DFT results

the gas-phase dissociative ionization e⁻ + VCp2 → VCp⁺ + Cp + 2 e⁻ by ωB97M-V//ωB97X-D3(BJ) (remark: not checked against measurements) -> thermochemical threshold E$_{th}$(0 K) 10.66 eV
gas-phase dissociative electron attachment e⁻ + HfBr(NMe2) → HfBr + NMe2⁻ by r2SCAN-D4//ωB97X-D3(BJ) (remark: not checked against measurements; the spin-orbit correction may lower a closed shell slightly too much) -> thermochemical threshold E$_{th}$(0 K) 3.69 eV
gas-phase ion-pair dissociation e⁻ + MnF$_{4}$ → MnF$_{3}$⁺ + F⁻ + e⁻ by CCSD(T)//ωB97X-D3(BJ) (remark: not checked against measurements; some of this molecule's thresholds have a large triples correction) -> thermochemical threshold E$_{th}$(0 K) 10.83 eV
gas-phase ion-pair formation e⁻ + Mo(MeCp)(CO)2(NO) → Mo(MeCp)(CO)(NO)⁻ + CO⁺ + e⁻ by B2GP-PLYP-D3(BJ)//ωB97X-D3(BJ) (remark: not checked against measurements; spin-contaminated) -> thermochemical threshold E$_{th}$(0 K) 15.35 eV
gas-phase dissociative electron attachment e⁻ + SiH3(iBu) → SiH3 + iBu⁻ by ωB97M-V//ωB97X-D3(BJ) (remark: not checked against measurements) -> thermochemical threshold E$_{th}$(0 K) 3.60 eV
capture of a free electron by vapor-phase GaH(AsH$_{3}$) with dissociation to GaH⁻ + AsH$_{3}$ by CCSD(T)//ωB97X-D3(BJ) (remark: not checked against measurements) -> thermochemical threshold E$_{th}$(0 K) 0.03 eV
capture of a free electron by vapor-phase Zr(OH)$_{4}$ with dissociation to Zr(OH)$_{3}$⁻ + OH by r2SCAN-D4//ωB97X-D3(BJ) (remark: not checked against measurements) -> thermochemical threshold E$_{th}$(0 K) 5.06 eV
the gas-phase dissociative electron attachment e⁻ + AlMe2(vinyl) → AlMe2 + C2H3⁻ by r2SCAN-D4//ωB97X-D3(BJ) (remark: not checked against measurements) -> thermochemical threshold E$_{th}$(0 K) 3.16 eV
dissociative (e,2e) reaction of gas-phase GaFI$_{2}$ leading to neutral GaI$_{2}$ and the F⁺ ion by B2GP-PLYP-D3(BJ)//ωB97X-D3(BJ) (remark: not checked against measurements) -> thermochemical threshold E$_{th}$(0 K) 22.40 eV
Pb(OH)$_{2}$⁺ + OH⁻ channel in the electron-impact ion-pair dissociation of gas-phase Pb(OH)$_{3}$ by PBE0-D3(BJ)//ωB97X-D3(BJ) (remark: not checked against measurements) -> thermochemical threshold E$_{th}$(0 K) 8.71 eV
gas-phase ion-pair formation e⁻ + Y(tBu)Cl2 → YCl2⁻ + tBu⁺ + e⁻ by r2SCAN-D4//ωB97X-D3(BJ) (remark: not checked against measurements) -> thermochemical threshold E$_{th}$(0 K) 7.91 eV
the gas-phase ion-pair formation e⁻ + ZrF4(SMe2) → ZrF4⁻ + Me2S⁺ + e⁻ by ωB97M-V//ωB97X-D3(BJ) (remark: not checked against measurements) -> thermochemical threshold E$_{th}$(0 K) 8.73 eV
the gas-phase dissociative ionization e⁻ + ZrCpF → ZrF⁺ + Cp + 2 e⁻ by B2GP-PLYP-D3(BJ)//ωB97X-D3(BJ) (remark: not checked against measurements) -> thermochemical threshold E$_{th}$(0 K) 11.53 eV
gas-phase ion-pair formation e⁻ + MoO2(NEtMe) → MoO2⁻ + NEtMe⁺ (rearranged) + e⁻ by PBE0-D3(BJ)//ωB97X-D3(BJ) (remark: not checked against measurements) -> thermochemical threshold E$_{th}$(0 K) 7.02 eV
gas-phase dissociative ionization e⁻ + CF2=CFCH=CH2 → CH2CHCCF2⁺ + F + 2 e⁻, parent molecule: 1,1,2-trifluoro-1,3-butadiene by ωB97M-V//ωB97X-D3(BJ) -> thermochemical threshold E$_{th}$(0 K) 13.33 eV
O-loss channel forming CHCl⁻ in DEA to gaseous HCOCl by CCSD(T)//ωB97X-D3(BJ) (remark: not checked against measurements) -> thermochemical threshold E$_{th}$(0 K) 6.47 eV